Computed values

tetragonal HfRuPtSi₂ (space group I4̄m2, no. 119) was studied in GGA-PBE, where its bulk modulus B equals 199 GPa.